Calculated properties

* clean ruthenium (10-10) surface, reaction Hf(NMe2)4 → C8H23HfN4* + H* (by C-H scission; Hf(NMe2)4 = tetrakis(dimethylamido)hafnium) at a full inhibitor layer of (dimethylamino)trimethylsilane (bound by SiMe3(NMe2) → SiC5H14N* + ½ H2; 2.2 per nm²), less one molecule per cell,, 0.92 nm² supercell, gas pressure 10 Pa: transition-state theory on rev-vdW-DF2//r²SCAN+rVV10 (remark: not checked against measurements; assumes that the H is carried off; crowded by its periodic images; its electronic state is in doubt; r2SCAN+rVV10's magnetism here may be an artefact; with estimated vibrations) log10 of the net turnover frequency in s⁻¹ at 150 °C, neglecting competing reactions 1.6, log10 of the net turnover frequency in s⁻¹ at 250 °C, neglecting competing reactions -0.1, log10 of the net turnover frequency in s⁻¹ at 350 °C, neglecting competing reactions -1.1
* TiN(111) capped by 1 ML O in the next-layer N positions, with one in three O bearing H, reaction Ru(cymene)(chd) → Ru(cymene)* + chd (with further changes of bonds; Ru(cymene)(chd) = (1,3-cyclohexadiene)(p-cymene)ruthenium), 0.93 nm² supercell, gas pressure 10 Pa: transition-state theory on r²SCAN+rVV10 (remark: not checked against measurements; other bonds change too; with estimated vibrations) Arrhenius activation energy for desorption of the gaseous product at 250 °C 0.55 eV, log10(ν_des / s⁻¹) of the gaseous product at 250 °C 13.4, common logarithm of k_des in s⁻¹ for the volatile product at 250 °C 8.1
* clean C54-TiSi2(001) surface, reaction Si-[C3H9Si]* + Hf(NMe2)4 → Si-Hf(NMe2)3* + [C3H9Si]NMe2* (Hf(NMe2)4 = tetrakis(dimethylamido)hafnium) at a full inhibitor layer of (dimethylamino)trimethylsilane (bound by SiMe3(NMe2) → SiC3H9* + C2H6N*; 1.3 per nm²), 1.57 nm² supercell, gas pressure 10 Pa: transition-state theory on r²SCAN+rVV10 (remark: not checked against measurements; the slab has a lower form; with estimated vibrations) log10 of the net turnover frequency in s⁻¹ at 150 °C, neglecting competing reactions -20.9, log10 of the net turnover frequency in s⁻¹ at 250 °C, neglecting competing reactions -18.3, log10 of the net turnover frequency in s⁻¹ at 350 °C, neglecting competing reactions -16.5
* amorphous HfO2 surface with an OH density of 6.7 nm⁻², reaction Hf(NEtMe)4 → HfC12H32N4(H)* (in which the surface's O-H bond parts, with what it took from the surface in brackets; Hf(NEtMe)4 = tetrakis(ethylmethylamido)hafnium) at a full inhibitor layer of ethanol (bound by EtOH + OH* → C2H5O* + H2O; 5.9 per nm²), less one molecule per cell,, slab cell with a surface area of 1.19 nm²: r²SCAN+rVV10 (remark: not checked against measurements; an unconfirmed saddle; crowded by its periodic images; one patch of a glass that a learned potential made) activation energy E_a referenced to the adsorbed state 0.71 eV